Crystal & Space group & Functional & Remark & Result \\
\hline
CsAgPmCl5 & C2/c & r²SCAN+rVV10 shifted to the HSE06 gap & 4f levels left out & onset of direct absorption at 1 per μm 4.96 eV; calculated onset above band gap 0.27 eV; onset of direct absorption at 10 per μm 5.42 eV; direct absorption at 589 nm 0.00 per μm; efficiency of an ideal solar cell 0.5 μm thick by direct absorption 0.0 % \\
Zr$_{2}$NbIr & P4/mmm & r²SCAN & - & plasma frequency 5.74 eV; rms Fermi velocity 4.44 ×10⁵ m/s; resistivity times mean free path 7.58 ×10⁻¹⁶ Ω m²; lowest plasma frequency 5.63 eV; highest plasma frequency 5.95 eV; resistivity times mean free path along best axis 7.28 ×10⁻¹⁶ Ω m² \\
Sc5Zr4 & I4/mmm & r²SCAN & - & plasma frequency 1.91 eV; rms Fermi velocity 1.61 ×10⁵ m/s; resistivity times mean free path 23.7 ×10⁻¹⁶ Ω m²; lowest plasma frequency 1.61 eV; highest plasma frequency 2.40 eV; resistivity times mean free path along best axis 16.2 ×10⁻¹⁶ Ω m² \\
Al$_{2}$AmTe$_{4}$ & P4/nbm & r²SCAN+rVV10 shifted to the HSE06 gap & - & calculated onset above band gap 0.54 eV; onset of direct absorption at 10 per μm 3.73 eV; direct absorption at 589 nm 6.8 per μm; efficiency of an ideal solar cell 0.5 μm thick by direct absorption 19.1 % \\